Calculated properties

Compound & Symmetry & System & Theory & Remark & Net spin on the atom (in its Voronoi cell) [electrons] & Net p spin on the atom (in its PAW sphere) [electrons] & Net d spin on the atom (in its PAW sphere) [electrons] \\
\hline
monoclinic hafnium(IV) oxide & P2$_1$/c & Al–Nb complex ($\mathrm{Al_{Hf}}$–$\mathrm{Nb_{Hf}}$), charge +1, spin 1/2, about C1 symmetry, nucleus: Hf with 7 O at 2.03 to 2.28 Å, 2.28 Å from the atom with the most spin & HSE & a lower, rearranged state exists & -0.011 & -0.001 & -0.010 \\